First-principles data

Within HSE, Ga5Mg2Ba2LiN8 (space group P2/m) (temperature: 300) is found to have a mean lattice thermal conductivity with one isotope of each element at 300 K by the Boltzmann equation in HSE06 of 4.30 W/(m K), a share of the heat-carrying phonons' scattering that is by four-phonon collisions at 300 K by the Boltzmann equation in HSE06 of 7.0 % and a free path beyond which half of the heat is carried at 300 K by the Boltzmann equation in HSE06 of 13.4 nm.
3R-copper scandium oxide (temperature: 300) was studied in HSE, where its mean lattice thermal conductivity with one isotope of each element at 300 K by the Boltzmann equation in HSE06 equals 32.64 W/(m K), its share of the heat-carrying phonons' scattering that is by four-phonon collisions at 300 K by the Boltzmann equation in HSE06 equals 11.0 % and its free path beyond which half of the heat is carried at 300 K by the Boltzmann equation in HSE06 equals 112.7 nm.